Calculated properties

| compound | system | method | remark | result |
|---|---|---|---|---|
| clean Ru(0001) | reaction HfCl4 → HfCl4* (between the inhibitors) at a full inhibitor layer of (dimethylamino)dimethyl(octyl)silane (bound by SiMe2(nOct)(NMe2) → SiC12H28N* + ½ H2; 1.9 per nm²), less one molecule per cell,, A = 1.57 nm² per cell | r2SCAN+rVV10 | not checked against measurements; the inhibitors move aside, over an unknown barrier; the reference layer relaxed to a lower form; the top may be a constrained point on the way into the layer | transition-state energy relative to the separated reactants -0.72 eV |
| clean W(110) | reaction C8H20NSi* → CH2* + C7H18NSi* at a full inhibitor layer of butyl(dimethylamino)dimethylsilane (bound by SiMe2(nBu)(NMe2) → SiC8H20N* + ½ H2; 2.0 per nm²), A = 1.48 nm² per cell | r2SCAN+rVV10 | - | Si–C separation at the saddle point for the bond that breaks 2.11 angstrom; lower bound on ν<sub>imag</sub> of the transition state 127 1/cm; zero-point energy correction to the activation energy -0.03 eV |
| bare TiN(100) surface | H2O adsorbed on a full inhibitor layer of butanal (bound by butanal → C4H7O* + ½ H2; 5.6 per nm²), 1.78 nm² surface unit cell, gas-phase pressure of 10 Pa | transition-state theory on r2SCAN+rVV10 | this method missed its lab check on layers' densities and losses; includes a rearrangement of the surface | log10 θ<sub>mol</sub>,eq (fractional, non-reactive) at 250 °C -2.6 |
| bare amorphous HfO2 | reaction [C6H5N]H* + Ru(EtCp)2 → [C6H5N]Ru(EtCp)* + EtCpH (Ru(EtCp)2 = bis(ethylcyclopentadienyl)ruthenium) at a full inhibitor layer of aniline (bound by aniline → C6H6N* + H*; 1.7 per nm²), 1.19 nm² cell | optB88-vdW//r2SCAN+rVV10 | not checked against measurements; crowded by its periodic images; one patch of a glass that a learned potential made | activation energy from the adsorbed state 3.22 eV |
| Si(100)-(2×1), with one NH2 and one H on each dimer, and every NH2 on the same side of the row | reaction Si-H* + MoO2Cl2 → Si-(MoO2Cl2·H)*, 1.18 nm² cell, gas at 10 Pa | transition-state theory on HSE06-D3(BJ)//r2SCAN+rVV10 | r2SCAN+rVV10 missed its lab check on sticking probabilities; an approximate top, which may be no true saddle | log10 k<sub>fwd</sub> (k<sub>fwd</sub> in s⁻¹, adsorbed reactant) at 250 °C 4.0 |
| clean Cu(111) | reaction [C6H5N]H* + RuO4 → [C6H5N]ORuO2(OH)* at a full inhibitor layer of aniline (bound by aniline → C6H6N* + ½ H2; 5.4 per nm²), less one molecule per cell,, 1.48 nm² surface unit cell, gas-phase pressure of 10 Pa | transition-state theory on rev-vdW-DF2//r2SCAN+rVV10 | not checked against measurements; the adsorbed precursor is ionized, so this holds only at about one per cell; with estimated vibrations | log10(r<sub>net</sub> / s⁻¹) per site at 350 °C, competing reactions neglected -2.5 |
| θ-TaN(0001) with a complete NH layer occupying the sites of the next N layer | Mo(CO)6 adsorbed, A = 0.89 nm² per cell | RPBE//r2SCAN+rVV10 | not checked against measurements; its electronic state is in doubt | adsorption energy of the intact molecule, negative when bound 0.27 eV |
| amorphous SiO2 with 4.1 OH per nm² | reaction O-[C6H15Si]* + HfCl4 → O-HfCl3* + [C6H15Si]Cl at a full inhibitor layer of (tert-butyl)(dimethylamino)dimethylsilane (bound by SiMe2(tBu)(NMe2) + H* → SiC6H15* + C2H7N; 2.1 per nm²), 1.45 nm² cell, gas at 10 Pa | transition-state theory on optB88-vdW//r2SCAN+rVV10 | not checked against measurements; one patch of a glass that a learned potential made; the slab has a lower form; with estimated vibrations | log10(r<sub>net</sub> / s⁻¹) per site at 150 °C, competing reactions neglected -18.9; log10(r<sub>net</sub> / s⁻¹) per site at 250 °C, competing reactions neglected -15.5; log10(r<sub>net</sub> / s⁻¹) per site at 350 °C, competing reactions neglected -13.1 |
| amorphous Al<sub>2</sub>O<sub>3</sub> film surface with an areal OH density of 7.2/nm² | reaction O-H* + InMe3 → O-InMe2* + CH4 (InMe3 = trimethylindium) at a full inhibitor layer of aniline (bound by aniline + OH* → C6H6N* + H2O; 4.5 per nm²), less one molecule per cell,, A = 1.11 nm² per cell | rev-vdW-DF2//r2SCAN+rVV10 | not checked against measurements; one patch of a glass that a learned potential made; the slab has a lower form | transition-state energy relative to the separated reactants 0.38 eV; activation energy from the adsorbed state 1.35 eV; inhibitor-induced shift in transition-state energy (inhibited minus uninhibited surface, each at its best site) 1.07 eV; reaction energy from the separated reactants to the adsorbed products -1.05 eV; reaction energy from the separated reactants to the separated products -1.38 eV |
| amorphous Si3N4 with 4.3 NH2 and 4.3 NH per nm² | reaction Ir(MeCp)(chd) → Ir(MeCp)* + chd (Ir(MeCp)(chd) = (1,3-cyclohexadiene)(methylcyclopentadienyl)iridium), 1.16 nm² cell, gas at 10 Pa | transition-state theory on optB88-vdW//r2SCAN+rVV10 | r2SCAN+rVV10 missed its lab check on sticking probabilities; a higher saddle may lie on the way; a lower path may exist; its edge-sharing tetrahedra may be unusually reactive; one patch of a glass that a learned potential made; the saddle covers only part of the step; the slab has a lower form; with estimated vibrations | log10(r<sub>net</sub> / s⁻¹) per site at 150 °C, competing reactions neglected -24.4; log10(r<sub>net</sub> / s⁻¹) per site at 250 °C, competing reactions neglected -20.2; log10(r<sub>net</sub> / s⁻¹) per site at 350 °C, competing reactions neglected -17.3; log10(r<sub>net</sub> / s⁻¹) per site at 450 °C, competing reactions neglected -15.2 |
| hydroxylated (0001) face of hexagonal wurtzite ZnO with OH in bridging positions at 5.6 groups per nm² | Mo(CO)6 adsorbed, A = 1.08 nm² per cell | transition-state theory on optB88-vdW//r2SCAN+rVV10 | not checked against measurements; the polar slab has an unscreened field | activation energy of non-dissociative desorption at 250 °C (Arrhenius) 0.46 eV; log10 of the molecular desorption rate constant in s⁻¹ at 150 °C 11.4; log10 of the molecular desorption rate constant in s⁻¹ at 250 °C 12.5 |
| clean Rh(111) | reaction Ru(EtCp)2 → C14H17Ru* + H* (by C-H scission; Ru(EtCp)2 = bis(ethylcyclopentadienyl)ruthenium) at a full inhibitor layer of (dimethylamino)trimethylsilane (bound by SiMe3(NMe2) → SiC5H14N* + ½ H2; 2.0 per nm²), 0.99 nm² surface unit cell, gas-phase pressure of 10 Pa | transition-state theory on rev-vdW-DF2//r2SCAN+rVV10 | not checked against measurements; its electronic state is in doubt; r2SCAN+rVV10's magnetism here may be an artefact; with estimated vibrations | log10 k<sub>r</sub> (reverse reaction, k<sub>r</sub> in s⁻¹) at 250 °C 6.7; log10 of the reaction probability at 250 °C -5.5 |
| bare Mo(110) | reaction [C6H5N]H* + Ta(NtBu)(NMe2)3 → [C6H5N]Ta(NtBu)(NMe2)2* + HNMe2 (Ta(NtBu)(NMe2)3 = (tert-butylimido)tris(dimethylamido)tantalum) at a full inhibitor layer of aniline (bound by aniline → C6H6N* + ½ H2; 2.6 per nm²), 1.54 nm² cell, gas at 10 Pa | transition-state theory on r2SCAN+rVV10 | not checked against measurements; with estimated vibrations | log10(r<sub>net</sub> / s⁻¹) per site at 150 °C, competing reactions neglected -11.3; log10(r<sub>net</sub> / s⁻¹) per site at 250 °C, competing reactions neglected -10.4; log10(r<sub>net</sub> / s⁻¹) per site at 350 °C, competing reactions neglected -9.7 |
| (0001) surface of wurtzite CoO bearing 5.7 bridging OH groups per square nanometre, representing cobalt native oxide | (1,3-cyclohexadiene)(p-cymene)ruthenium adsorbed, A = 1.40 nm² per cell | transition-state theory on optB88-vdW//r2SCAN+rVV10 | not checked against measurements; this method nearly closes the oxide's gap | activation energy of non-dissociative desorption at 250 °C (Arrhenius) 1.22 eV; log10 of the molecular desorption rate constant in s⁻¹ at 150 °C 4.2; log10 of the molecular desorption rate constant in s⁻¹ at 250 °C 7.0; log10 of the molecular desorption rate constant in s⁻¹ at 350 °C 8.9; log10 of the molecular desorption rate constant in s⁻¹ at 450 °C 10.2 |
| clean Ta(110) | HfCl4 adsorbed on a full inhibitor layer of aniline (bound by aniline → C6H6N* + ½ H2; 2.4 per nm²), less one molecule per cell,, 1.23 nm² surface unit cell, gas-phase pressure of 10 Pa | transition-state theory on optB88-vdW//r2SCAN+rVV10 | not checked against measurements; with estimated vibrations | log10 θ<sub>mol</sub>,eq (fractional, non-reactive) at 250 °C 0.0 |
| hydroxylated m-ZrO<sub>2</sub>(-111) surface (bridging OH density 4.5 nm⁻²) with the adsorbed O-MoOF<sub>3</sub>* formed by O-H* + MoOF<sub>4</sub> → O-MoOF<sub>3</sub>* + HF | reaction MoOF3* + H2 → MoHF3(OH)*, A = 1.33 nm² per cell | r2SCAN+rVV10 | not checked against measurements; includes a rearrangement of the surface | activation energy from the adsorbed state 1.40 eV |
| unpassivated (010)-oriented NiSi (Pnma axes, with b the smallest lattice constant) | MoO2Cl2 adsorbed on a full inhibitor layer of aniline (bound by aniline → C6H6N* + H*; 2.7 per nm²), 1.13 nm² surface unit cell, gas-phase pressure of 10 Pa | transition-state theory on r2SCAN+rVV10 | not checked against measurements; the slab has a lower form; with estimated vibrations | log10 θ<sub>mol</sub>,eq (fractional, non-reactive) at 400 °C 0.0 |